* a (111) superlattice of perovskite SrTiO3 and BaTiO3, 1 and 3 cation planes in turn, stress-free, space group R3m, pseudocubic axes a ≤ b ≤ c: PBEsol (remark: the same calculation in r2SCAN+rVV10 missed its lab check; the cell is polar, so this may be a frozen ferroelectric's response; omits the quantum motion that keeps real SrTiO3 non-polar) ω_soft (E ∥ a) 154 cm^-1, soft-mode frequency along the b axis 154 cm^-1, soft-mode frequency along the c axis 154 cm^-1, Δε_soft/ε_ion along a 0.22, soft-mode fraction of the ionic dielectric constant along b 0.22, fraction of the c-axis ionic permittivity due to the soft mode 0.29
* Gd-doped, O-deficient anatase TiO₂ (2 Gd_Ti + 1 V_O in 16 f.u.), most stable of the configurations tested, unstressed P1 structure, axes as in ideal anatase with a ≤ b, single-domain constant-strain values at 0 K: PBEsol (remark: the same calculation in r2SCAN+rVV10 missed its lab check; the anatase cell is probably only metastable; the cell is polar, so this may be a frozen ferroelectric's response) smallest principal value of the zero-frequency dielectric tensor 21.8, intermediate principal static dielectric constant 38.7, largest principal zero-frequency dielectric constant 50.5
* Se site substituted by O₂ in free-standing 2D 1T-SnSe₂: HSE06 (remark: the defect holds the carrier little better than the perfect sheet does; one charge is never the lowest in HSE06 (negative U); such values missed their lab check) (+/0) donor level above the valence band 0.11 eV, (+/0) donor level below the conduction band 1.41 eV, vacuum-aligned ε(+1/0) -6.46 eV
* breithauptite (NiSb) (space group P6₃/mmc, #194), at the r2SCAN equilibrium geometry: PBEsol + Boltzmann transport with a constant mean free path (remark: not checked against measurements) three-axis-averaged transverse orbital Δρ/ρ(0) at Bℓ = 100 T nm (ℓ the mean free path) 0.73 %, three-axis-averaged transverse orbital Δρ/ρ(0) at Bℓ = 1000 T nm (ℓ the mean free path) 25 %, longitudinal Lorentz-force magnetoresistance Δρ/ρ0 (three-axis mean, B × mean free path = 100 T nm) 0.45 %, longitudinal Lorentz-force magnetoresistance Δρ/ρ0 (three-axis mean, B × mean free path = 1000 T nm) 10 %
* substitutional B on one Si site 4.6 Å below the Si-terminated NiSi₂(111) surface: rev-vdW-DF2 height of the boron atom over the uppermost atoms of the pristine surface -4.68 Å, off-site displacement of B 0.07 Å, nearest B–Ni separation 2.26 Å, nearest B–Si separation 2.64 Å, net Bader charge of B -0.13 e, Δr_max (host atoms) 0.11 Å
* interstitial C at the asymmetric 31° grain boundary (-5 -3 4)/(-3 2 1) in θ-CuAl2, site ranked 50 of 95 from the most stable by a learned potential, 0.91 solute atoms per nm²: r²SCAN + Landauer transport (remark: this method missed its lab check on pure metals' clean boundaries) solute-induced increase in specific grain boundary resistance 0.124 fΩ m², specific resistance 1.12 fΩ m², mean electron reflection probability for incidence from the (-5 -3 4) grain 52.3 %, mean electron reflection probability for incidence from the (-3 2 1) grain 50.8 %, Landauer conductance per unit cross-sectional area 0.4590 ×10¹⁵ S/m²
* solid AlF₃ (space group R-3c), etch reaction AlF3(s) + 3 HNMe2(g) → Al(NMe2)3(g) + 3 HF(g): rev-vdW-DF2//r²SCAN+rVV10 (remark: only r2SCAN+rVV10 has a lab check's verdict) overall reaction energy per removed atom 5.85 eV
* Li₂CuP (space group P6₃/mmc, #194), at the r2SCAN equilibrium geometry: PBEsol + Boltzmann transport with a constant mean free path (remark: the same calculation in r2SCAN missed its lab check; so anisotropic that a polycrystal's value can lie far from the mean) apparent charge-carrier density from the modulus of the mean Hall constant at 295 K 1.47 ×10²² cm⁻³, 295 K Hall mobility per nm of MFP 1.06 cm²/(V s)